Calculated properties

formula	space group	system	method	remark	result
β-Ga2O3	C2/m	oxygen monovacancy neighboring an aluminum-for-gallium substitution, O site with 3 Ga neighbours at a mean 1.91 Å and Ga site with 6 O neighbours at a mean 2.00 Å, magnetic moment 0 μ_B at q = +2 and 1 μ_B at q = +1, metastable configuration at q = +2	DD-r²SCAN	one charge is never the lowest (negative U); the pair isn't bound at some charges; one vibration describes it poorly; such values missed their lab check	Huang-Rhys parameter for charge state +2, from the relaxed geometry of charge state +1 100; ħΩ (charge +2, +2/+1 configuration coordinate) 16 meV; ħΩ (charge +1, +2/+1 configuration coordinate) 24 meV
alpha-quartz SiO2	P3221	Mg on Si's site next to a vacancy of O, net spin 0 μB at charge +2 and 1 μB at charge +1, in a metastable form at charge +1	hybrid DFT (HSE06)	it has rearranged away from the named sites; a lower electronic state was found; an unsure charge correction; one vibration describes it poorly; such values missed their lab check	Huang-Rhys parameter for charge state +2, from the relaxed geometry of charge state +1 71; ħΩ (charge +2, +2/+1 configuration coordinate) 42 meV; Huang-Rhys parameter for charge state +1, from the relaxed geometry of charge state +2 200; ħΩ (charge +1, +2/+1 configuration coordinate) 22 meV
alpha-Al2O3	R-3c	iron in an interstitial position, total magnetic moment 1 μB for q = -1 and 2 μB for q = -2	hybrid DFT (HSE06)	one charge is never the lowest (negative U); the spin is unsure; a lower electronic state was found; one vibration describes it poorly; such values missed their lab check	Huang-Rhys parameter for charge state -1, from the relaxed geometry of charge state -2 37; ħΩ (charge -1, -1/-2 configuration coordinate) 41 meV; ħΩ (charge -2, -1/-2 configuration coordinate) 43 meV
α-quartz GeO2	P3121	vacancy of Ge, net spin 0 μB at charge 0 and 1 μB at charge -1, in a metastable form at charge 0	DFT (r2SCAN)	a lower electronic state was found; it has rearranged away from the named sites; one charge is never the lowest (negative U); one vibration describes it poorly; such values missed their lab check	Huang-Rhys parameter for charge state 0, from the relaxed geometry of charge state -1 79; ħΩ (charge 0, 0/-1 configuration coordinate) 33 meV; ħΩ (charge -1, 0/-1 configuration coordinate) 53 meV
diamond-cubic Ge	Fd-3m	phosphorus on a lattice site neighboring carbon on a lattice site, total magnetic moment 0 μB for q = +1 and 1 μB for q = 0	DFT (r2SCAN)	a lower electronic state was found; the pair isn't bound at some charges; one vibration describes it poorly; such values missed their lab check	Huang-Rhys parameter for charge state +1, from the relaxed geometry of charge state 0 17; ħΩ (charge +1, +1/0 configuration coordinate) 32 meV; ħΩ (charge 0, +1/0 configuration coordinate) 14 meV
m-HfO2	-	iron in an interstitial position, total magnetic moment 3 μB for q = +1 and 2 μB for q = 0	HISS	one vibration describes it poorly; from an extrapolated curve; such values missed their lab check	Huang-Rhys parameter for charge state 0, from the relaxed geometry of charge state +1 45
tetragonal SrTiO3	I4/mcm	Cd on Ti's site, net spin 0 μB at charge 0 and 1 μB at charge -1	DFT (r2SCAN)	one charge is never the lowest (negative U); one vibration describes it poorly; depends on the cell's size; may include a distortion of the host itself; from an extrapolated curve; such values missed their lab check	Huang-Rhys parameter for charge state 0, from the relaxed geometry of charge state -1 63; Huang-Rhys parameter for charge state -1, from the relaxed geometry of charge state 0 150
4H-SiC	-	silicon monovacancy neighboring a scandium-for-silicon substitution, Si(k) and Si(k) sites, total magnetization 2 μ_B (q = -1) and 3 μ_B (q = -2), metastable structure at q = -2	DD-r²SCAN	the same atoms are lower as another defect; the spin is unsure; a lower electronic state was found; the pair isn't bound at some charges; one vibration describes it poorly; such values missed their lab check	Huang-Rhys parameter for charge state -1, from the relaxed geometry of charge state -2 6.7; ħΩ (charge -1, -1/-2 configuration coordinate) 31 meV; Huang-Rhys parameter for charge state -2, from the relaxed geometry of charge state -1 49; ħΩ (charge -2, -1/-2 configuration coordinate) 39 meV